Ga2Te5 (P4/nnc), temperature: 300
functional: Boltzmann equation in r²SCAN+rVV10
BTE-calculated mean phonon thermal conductivity κph at 300 K using the r²SCAN functional: 1.36 W m-1 K-1
r2SCAN BTE phonon thermal conductivity κph in the direction of poorest heat conduction at 300 K: 1.10 W m-1 K-1
ratio of maximum to minimum directional lattice thermal conductivity at 300 K from the Boltzmann transport equation with the r2SCAN functional: 1.71
mean phonon Γ/ω at 300 K (r2SCAN BTE): 1.72 %
relative coherence contribution to the lattice thermal conductivity at 300 K (BTE, r2SCAN): 8.29 %